defect-free freestanding 1H-MoS₂ monolayer with one P atom on it; r2SCAN+rVV10 (remark: the atom probably desorbs more easily than it passes); zero-point energy correction to the permeation barrier from the adsorption site: 0.03 eV
one Cl atom on free-standing graphene with a divacancy whose 4 rim atoms are replaced by N and O in turn; r2SCAN+rVV10 (remark: bonds of the sheet break open; the atom probably desorbs more easily than it passes); zero-point energy correction to the permeation barrier from the adsorption site: 0.01 eV
defect-free freestanding 1H-MoS₂ monolayer with one Se atom on it; r2SCAN+rVV10 (remark: bonds of the sheet break open; the guest pulls one of the sheet's atoms from its place; the atom probably desorbs more easily than it passes); zero-point energy correction to the permeation barrier from the adsorption site: 0.02 eV
defect-free freestanding 1H-WSe₂ monolayer with one P atom on it; r2SCAN+rVV10 (remark: bonds of the sheet break open; a trap on the path costs more to leave; the atom probably desorbs more easily than it passes); zero-point energy correction to the permeation barrier from the adsorption site: 0.03 eV
one S atom on free-standing monolayer 1H-MoS2 with O in place of one S of the upper face; r2SCAN+rVV10 (remark: bonds of the sheet break open; the guest pulls one of the sheet's atoms from its place; the atom probably desorbs more easily than it passes; changing places with one of the sheet's atoms may be far easier); zero-point correction to the barrier to pass through the sheet from where it lands (from above): 0.02 eV